Crystal  System  Theory  Remark  ¹⁷O quadrupolar coupling constant C_Q [MHz]  Electric-field-gradient (EFG) asymmetry η
amorphous InGaZnO4 generated with a cooling rate of 3 K/ps  O atom (bonded to 1 In and 3 Ga; 2.55 Å from the defect) at an O vacancy holding two H (charge 0; as two H on metals; the missing O was bonded to 3 In and 1 Zn; nearest metals Zn at 1.9 Å, In at 2.2 Å, In at 2.2 Å, In at 2.3 Å and Ga at 3.1 Å)  DFT-r2SCAN  such values missed their lab check; a learned potential made the glass  2.47  0.45